DFT results

With r2SCAN meta-GGA, we obtain for a (110)-oriented surface of Ru2NiCu in P4/mmm (3.6 Å film) an E_surf of 2.47 J/m2.